DFT results

Ca3In (space group P6_3/mmc); DFT-r2SCAN; In NQCC (absolute value): 90.6 MHz; highest nuclear quadrupole resonance frequency of indium: 15.1 MHz
lanthanum niobate (space group Cmc2_1); DFT-r2SCAN; Nb NQCC (absolute value): 44.4 MHz; highest nuclear quadrupole resonance frequency of niobium: 7.25 MHz
RbNaLaBr5 (space group C2/c); r²SCAN+rVV10; Na NQCC (absolute value): 1.27 MHz; highest nuclear quadrupole resonance frequency of sodium: 0.660 MHz; lanthanum electric field gradient (Vzz): 6.54 ×10²¹ V/m²; quadrupole asymmetry parameter for lanthanum: 0.87; La NQCC (absolute value): 32.6 MHz; highest nuclear quadrupole resonance frequency of lanthanum: 6.41 MHz
La3RuAl3Sn2 (space group P-62m); DFT-r2SCAN; Ru NQCC (absolute value): 38.5 MHz; highest nuclear quadrupole resonance frequency of ruthenium: 11.5 MHz; aluminum electric field gradient (Vzz): -2.84 ×10²¹ V/m²; quadrupole asymmetry parameter for aluminum: 0.02; Al NQCC (absolute value): 10.1 MHz; highest nuclear quadrupole resonance frequency of aluminum: 3.02 MHz
lutetium iodide (space group R-3); r²SCAN+rVV10; I NQCC (absolute value): 307 MHz; highest nuclear quadrupole resonance frequency of iodine: 91.6 MHz
BaPdAgGe2 (space group I-4m2); DFT-r2SCAN; Pd NQCC (absolute value): 65.7 MHz; highest nuclear quadrupole resonance frequency of palladium: 19.7 MHz; silver electric field gradient (Vzz): 3.64 ×10²¹ V/m²; quadrupole asymmetry parameter for silver: 0.00; germanium electric field gradient (Vzz): 6.08 ×10²¹ V/m²; quadrupole asymmetry parameter for germanium: 0.30
Mg3RuRh2Ga3 (space group P-62m); DFT-r2SCAN; Ru NQCC (absolute value): 59.5 MHz; highest nuclear quadrupole resonance frequency of ruthenium: 17.9 MHz; rhodium electric field gradient (Vzz): -1.85 ×10²¹ V/m²; quadrupole asymmetry parameter for rhodium: 0.00; gallium electric field gradient (Vzz): -7.70 ×10²¹ V/m²; quadrupole asymmetry parameter for gallium: 0.73
Hf2MoCo (space group P4/mmm); DFT-r2SCAN; Mo NQCC (absolute value): 3.07 MHz; highest nuclear quadrupole resonance frequency of molybdenum: 0.922 MHz; cobalt electric field gradient (Vzz): 5.18 ×10²¹ V/m²; quadrupole asymmetry parameter for cobalt: 0.00; Co NQCC (absolute value): 52.6 MHz; highest nuclear quadrupole resonance frequency of cobalt: 11.3 MHz
monazite-type lanthanum arsenate; DFT-r2SCAN; As NQCC (absolute value): 26.5 MHz; highest nuclear quadrupole resonance frequency of arsenic: 13.7 MHz
Ga4GeSb2Te (space group I-42m); r²SCAN+rVV10; Ge NQCC (absolute value): 5.42 MHz; highest nuclear quadrupole resonance frequency of germanium: 0.903 MHz; antimony electric field gradient (Vzz): 1.35 ×10²¹ V/m²; quadrupole asymmetry parameter for antimony: 0.00; Sb NQCC (absolute value): 17.7 MHz; highest nuclear quadrupole resonance frequency of antimony: 5.32 MHz
Ca2MgPt4Zn3 (space group P-4m2); DFT-r2SCAN; Mg NQCC (absolute value): 1.28 MHz; highest nuclear quadrupole resonance frequency of magnesium: 0.384 MHz
SrNiGeN (space group P4/nmm); DFT-r2SCAN; Ni NQCC (absolute value): 8.19 MHz; highest nuclear quadrupole resonance frequency of nickel: 4.10 MHz; germanium electric field gradient (Vzz): -11.6 ×10²¹ V/m²; quadrupole asymmetry parameter for germanium: 0.00; Ge NQCC (absolute value): 55.0 MHz; highest nuclear quadrupole resonance frequency of germanium: 9.17 MHz
ScZr6In (space group P-6m2); DFT-r2SCAN; In NQCC (absolute value): 30.3 MHz; highest nuclear quadrupole resonance frequency of indium: 5.05 MHz
KMnCrCl6 (space group P-31c); r²SCAN+U+rVV10; Mn NQCC (absolute value): 6.86 MHz; highest nuclear quadrupole resonance frequency of manganese: 2.06 MHz; chromium electric field gradient (Vzz): 0.064 ×10²¹ V/m²; quadrupole asymmetry parameter for chromium: 0.00; Cr NQCC (absolute value): 0.230 MHz; highest nuclear quadrupole resonance frequency of chromium: 0.115 MHz
Tl3La2ScTe6 (space group C2/m); r²SCAN+rVV10; Sc NQCC (absolute value): 3.57 MHz; highest nuclear quadrupole resonance frequency of scandium: 0.701 MHz
LiCuThS3 (space group Cmcm); DFT-r2SCAN; Cu NQCC (absolute value): 2.64 MHz; highest nuclear quadrupole resonance frequency of copper: 1.37 MHz; thorium electric field gradient (Vzz): 19.6 ×10²¹ V/m²; quadrupole asymmetry parameter for thorium: 0.59; Th NQCC (absolute value): 1477 MHz; highest nuclear quadrupole resonance frequency of thorium: 418 MHz
PbCuInCl6 (space group P-31c); r²SCAN+rVV10; Cl NQCC (absolute value): 20.5 MHz; highest nuclear quadrupole resonance frequency of chlorine: 11.6 MHz
CaAu2Br8 (space group I422); r²SCAN+rVV10; Br NQCC (absolute value): 438 MHz; highest nuclear quadrupole resonance frequency of bromine: 221 MHz
CaLaPd2P2 (space group P63/mmc); DFT-r2SCAN; La NQCC (absolute value): 6.18 MHz; highest nuclear quadrupole resonance frequency of lanthanum: 1.32 MHz; phosphorus electric field gradient (Vzz): -3.81 ×10²¹ V/m²; quadrupole asymmetry parameter for phosphorus: 0.00
Sr2Pd3Zn4Al (space group P-4m2); DFT-r2SCAN; Al NQCC (absolute value): 3.20 MHz; highest nuclear quadrupole resonance frequency of aluminum: 0.961 MHz
La(SH)2Br (space group P21/m); DFT-r2SCAN; Br NQCC (absolute value): 48.0 MHz; highest nuclear quadrupole resonance frequency of bromine: 26.6 MHz
RbNa2SbF6 (space group R3); DFT-r2SCAN; Sb NQCC (absolute value): 315 MHz; highest nuclear quadrupole resonance frequency of antimony: 94.5 MHz
Y2CoNiGa4 (space group Amm2); DFT-r2SCAN; Ni NQCC (absolute value): 12.0 MHz; highest nuclear quadrupole resonance frequency of nickel: 6.13 MHz
KSrB5O9 (space group P2_1/c); DFT-r2SCAN; Sr NQCC (absolute value): 44.7 MHz; highest nuclear quadrupole resonance frequency of strontium: 7.14 MHz